DFT results

Q: What does DFT-r2SCAN give for Pt4GaGe [P4/mmm]?
A: The avg. Im ε$_{inter}$ for λ from 800 to 2500 nm is 29.

Task: estimate the DFT-r2SCAN result for Pd4Cu3Te [Fmmm].
Answer: avg. Im ε$_{inter}$ for λ from 800 to 2500 nm 32

Q: What does r2SCAN+rVV10 give for Ba$_{3}$Sn$_{2}$Bi$_{2}$ [C2/m]?
A: The avg. Im ε$_{inter}$ for λ from 800 to 2500 nm is 22.

Q: What does DFT-r2SCAN give for MgPd4Zn [C2/m]?
A: The avg. Im ε$_{inter}$ for λ from 800 to 2500 nm is 17.

Q: What does DFT-r2SCAN give for La$_{2}$RhIr$_{3}$Ga$_{4}$ [P-4m2]?
A: The avg. Im ε$_{inter}$ for λ from 800 to 2500 nm is 35.

Task: estimate the DFT-r2SCAN result for Ir3Ga2Al [P4/mmm].
Answer: avg. Im ε$_{inter}$ for λ from 800 to 2500 nm 26

Q: What does DFT-r2SCAN give for La$_{2}$GaSi$_{2}$ [C2/m]?
A: The avg. Im ε$_{inter}$ for λ from 800 to 2500 nm is 30.

Task: estimate the r2SCAN+rVV10 result for Y4AuAsTe2 [P2/m].
Answer: avg. Im ε$_{inter}$ for λ from 800 to 2500 nm 18

Task: estimate the DFT-r2SCAN result for WRh$_{5}$Ga$_{4}$ [P4/mmm].
Answer: avg. Im ε$_{inter}$ for λ from 800 to 2500 nm 35

Task: estimate the DFT-r2SCAN result for beta-gold monoselenide.
Answer: avg. Im ε$_{inter}$ for λ from 800 to 2500 nm 5.0

Q: What does DFT-r2SCAN give for LaIrSi$_{2}$ [R-3m]?
A: The avg. Im ε$_{inter}$ for λ from 800 to 2500 nm is 32.

Q: What does DFT-r2SCAN give for Pd5Cu4Au [P4/mmm]?
A: The avg. Im ε$_{inter}$ for λ from 800 to 2500 nm is 26.

Task: estimate the DFT-r2SCAN result for Au$_{2}$Zn$_{2}$In [P4/mbm].
Answer: avg. Im ε$_{inter}$ for λ from 800 to 2500 nm 69

Q: What does DFT-r2SCAN give for Ag$_{7}$Au$_{2}$ [P-62m]?
A: The avg. Im ε$_{inter}$ for λ from 800 to 2500 nm is 27.

Q: What does DFT-r2SCAN give for BaGaSi [P6$_{3}$/mmc]?
A: The avg. Im ε$_{inter}$ for λ from 800 to 2500 nm is 7.7.

Q: What does DFT-r2SCAN give for Sc$_{3}$Pd$_{12}$Bi [P4/mmm]?
A: The avg. Im ε$_{inter}$ for λ from 800 to 2500 nm is 30.

Task: estimate the DFT-r2SCAN result for CuNiRhS$_{4}$ [Imma].
Answer: avg. Im ε$_{inter}$ for λ from 800 to 2500 nm 19

Task: estimate the r2SCAN+rVV10 result for Sr2PtAs3 [Fmmm].
Answer: avg. Im ε$_{inter}$ for λ from 800 to 2500 nm 13

Task: estimate the DFT-r2SCAN result for La$_{2}$ReOs$_{2}$B$_{5}$ [C2].
Answer: avg. Im ε$_{inter}$ for λ from 800 to 2500 nm 21

Q: What does DFT-r2SCAN give for Zr$_{5}$ZnGe$_{3}$ [P6$_{3}$/mcm]?
A: The avg. Im ε$_{inter}$ for λ from 800 to 2500 nm is 25.

Task: estimate the DFT-r2SCAN result for Sc$_{2}$AlSnC [P4/mmm].
Answer: avg. Im ε$_{inter}$ for λ from 800 to 2500 nm 16

Q: What does DFT-r2SCAN give for Ta2ReBe2 [P4/mbm]?
A: The avg. Im ε$_{inter}$ for λ from 800 to 2500 nm is 29.

Task: estimate the DFT-r2SCAN result for Zr5CuGe3 [P63/mcm].
Answer: avg. Im ε$_{inter}$ for λ from 800 to 2500 nm 25

Q: What does DFT-r2SCAN give for V$_{3}$MoMn$_{2}$ [P4/mmm]?
A: The avg. Im ε$_{inter}$ for λ from 800 to 2500 nm is 45.